Simulation summary

crystal	symmetry	method	states at the Fermi level [per eV per atom]
monoclinic Pt4CuSn	C2/m, #12	r²SCAN	0.41
tetragonal RbGa2Bi2	I4/mmm, #139	r²SCAN+rVV10	0.13
Sc3PtGa2	P4/mmm	r²SCAN	0.35
orthorhombic Ca2Cu3	Cmce, #64	r²SCAN	0.48
orthorhombic NbCrNi	Amm2, #38	r²SCAN	0.96
monoclinic Mn5Ge3	C2/c, #15	r²SCAN	0.58
tetragonal Ba2TaSe2S2	I4/mmm, #139	r²SCAN+rVV10	0.26
Pd5Cu4Ag	P4/mmm	r²SCAN	0.54